formula, space group, system, method, result
C, Fd-3m, "in tension along [100], other stresses relaxed", r2SCAN meta-GGA, effective elastic modulus of the slowest sound wave at tensile strain ε = 30% 22.3 GPa
aluminium, "Fm-3m, No. 225", under [221] uniaxial tensile stress, r2SCAN meta-GGA, effective elastic modulus of the slowest sound wave at tensile strain ε = 10% 3.5 GPa